MACE-MPA-0 (machine-learned potential) predicts that a germanium dopant on a ruthenium site (Ge_Ru) in orthorhombic RuAl6 [Cmcm, No. 63] (1 of 4 replaced) has a substitution energy of 3.71 eV.
HSE gives a neutral Sc vacancy in Sc6Al2CO [Fm-3m] (30-atom cell, from the pure elements) (remark: doubtful: it includes the strain energy of another functional's geometry) a formation energy of 2.54 eV.
GGA-PBEsol predicts that a phosphorus dopant on a selenium site (P_Se) in cubic Np3Se4 [I-43d, No. 220] (dopant: P, 12.5%) has a density of states within about 0.4 eV of the Fermi level of 2.504 states/eV per atom, a spin polarisation near the Fermi level of 96.10 %, a net spin moment of the cell of 24.98 μB and a largest spin moment on one atom of 3.651 μB.
r²SCAN predicts that the neutral sodium vacancy (V_Na) (site 2 of 2) in tetragonal Na2MnSnSe4 [I-4, No. 82] (simulation box of 32 atoms) (remark: doubtful) has a net spin moment of the cell of 0.242 μB and a largest spin moment on one atom of 4.323 μB.
r²SCAN gives the orthorhombic Ga2MnWO8(010) surface [Cmmm, No. 65] (10.0 Å thin film) a net magnetic moment of 0.25 μB/atom.
HSE predicts that the tetragonal LaScTiIr2(100) surface [I-4m2, No. 119] (8.5 Å thin film) has a theoretical band gap of 0.00 eV.
PET-OMAD-S (machine-learned potential) gives monoclinic Hf2TeSe7 [Pm, No. 6] a shear modulus (Hill average) of 33.67 GPa, a Young's modulus (Hill average) of 79.55 GPa, a highest zone-centre vibration of the computed cell of 218.7 cm⁻¹, an energy of mixing from HfTe4 and HfSe4 in the P4/mcc structure of 0.054 meV/atom, a Poisson's ratio (Hill average) of 0.181 and a longitudinal speed of sound in a polycrystal of 3.506 km/s.
r²SCAN gives Mg3HfZr2N6 [C2/m] a volume of 11.3 Å³/atom.